## [Si(C2H4NO2)(OH)4]⁻(aq), trigonal bipyramidal, singlet, ligand bound by 1 amine N; ligand, in any protonation state: glycinate
ωB97M-V/SMD//B3LYP-D4 with no outer waters results
Wiberg bond order from Si to the ligand's amine N: 0.36
lowest Wiberg bond order from Si to hydroxide: 0.62
highest Wiberg bond order from Si to hydroxide: 0.73